First-principles data

When the gas-phase ion-pair formation e⁻ + TeMePh → TePh⁻ + CH3⁺ + e⁻ is calculated with ωB97M-V//ωB97X-D3(BJ) (remark: not checked against measurements), the thermochemical threshold energy at 0 K is 9.83 eV. When the gas-phase dissociative ionization e⁻ + GaPhCl2 → GaPhCl + Cl⁺ + 2 e⁻ is calculated with CCSD(T)//ωB97X-D3(BJ) (remark: not checked against measurements), the thermochemical threshold energy at 0 K is 17.34 eV.